orthorhombic AlC₂Nb₄ (No. 63), gallium-for-aluminum substitution, 1 in every 4 substituted by GGA-PBEsol (remark: doubtful: it relaxed to a cell whose proportions differ from the given one's by over 8%) -> electronic density of states near the Fermi level (within about 0.4 eV) 0.425 states/eV per atom
CrGeO4 (I41md) by r2SCAN+rVV10 -> electronic density of states near the Fermi level (within about 0.4 eV) 0.158 states/eV per atom, spin polarisation near the Fermi level 99.07 %, maximum local spin moment 1.897 μ_B
Ca3Mg2Ga4 (C2/m), neutral Ca vacancy (11-fold site), 27-atom cell, from the pure elements by r²SCAN -> E_f 2.3 eV
hexagonal AlCrN₂Ti₄ (No. 187) by PET-OMat-S (machine-learned potential) -> volume per atom 13 A^3/atom
PtSeS (P3m1) by r2SCAN+D3(BJ) -> volumetric mass density 8.626 g/cc, mean NN distance 2.441 Å, avg. distance from S to its 3 NNs 2.419 Å, avg. distance from Se to its 3 NNs 2.484 Å
rhombohedral AuBaPd₂ (No. 166) by HSE (remark: doubtful: it includes the strain energy of another functional's geometry) -> ΔEf -0.6 eV per atom
monoclinic Au₃Ca₂Pd₂ (No. 12), (001) face, 6.4 Å thick film by r²SCAN -> mean NN distance 2.749 Å, film thickness measured between the outermost atomic centers 5.671 Å, minimum distance between any two atoms 2.712 Å
tetragonal AgBr₃Rb (No. 87) by r²SCAN -> unit-cell parameter a 7.573 Å, lattice constant c 10.94 Å, volumetric mass density 4.585 g/cc, mean NN distance 2.826 Å, avg. distance from Rb to its 12 NNs 3.816 Å